Simulation summary

LDA+U gives a neutral missing Sc atom in Al1 Cr2 O6 Sc1 (R3) (40 atoms per supercell) a net magnetic moment of the simulation cell (spin only) of 21 μ_B and a maximum local spin moment of 2.870 μ_B. GGA-PBEsol gives Te substituting for V in Ba3V2O8 (R-3m) (12.5% Te) a net magnetic moment of the simulation cell (spin only) of 1 μ_B and a maximum local spin moment of 0.199 μ_B. GGA-PBEsol gives a neutral Cd vacancy (next to 4 Se) in Cd2SSe (Pmm2) (24-atom cell) (remark: doubtful) a net magnetic moment of the simulation cell (spin only) of 0.320 μ_B and a maximum local spin moment of 0.058 μ_B. BEEF-vdW predicts that Rh substituting for Mg in MgO (Fm-3m) (1 in 27) has a net magnetic moment of the simulation cell (spin only) of 1 μ_B and a maximum local spin moment of 0.755 μ_B.